First-principles data

Formula & Symmetry & System & Theory & Remark & d$_{min}$(Ti–Ti) [Å] & Minimum interatomic distance r$_{min}$ for Ti-Al pairs [Å] & Minimum interatomic distance r$_{min}$ for Ti-Ir pairs [Å] & d$_{min}$(Al–Al) [Å] & Minimum interatomic distance r$_{min}$ for Al-Ir pairs [Å] & d$_{min}$(Ir–Ir) [Å] \\
\hline
IrAl & Pm-3m & randomly placed Ti atoms on Al sites, 11.8 per 100 lattice sites, or 24% of the Al sites & GGA-PBEsol & a cell changed shape, which a film might not allow & 2.92 & 2.85 & 2.58 & 2.85 & 2.57 & 2.87 \\